1. clean (110)-oriented RuAl surface, C atom (in C5H5; bonded to H and 2 C, and to Ru of the surface; one of 5 alike) of reacted MgCp2 (split into C5H5Mg (on Al and Ru) and C5H5 (on Ru)), at a coverage of 1.00/nm²: r²SCAN ΔSCF on r²SCAN+rVV10 geometries (remark: not checked against measurements; other products may be lower) core-level C 1s binding-energy shift (relative to C bonded to H, 2 C and Mg in gaseous MgCp2, after adding the adsorbate-free surface's work function) -0.89 eV, initial-state part of the C 1s shift (relative to C bonded to H, 2 C and Mg in gaseous MgCp2, after adding the adsorbate-free surface's work function) 1.65 eV, final-state (screening) part of the C 1s shift (relative to C bonded to H, 2 C and Mg in gaseous MgCp2, after adding the adsorbate-free surface's work function) -2.54 eV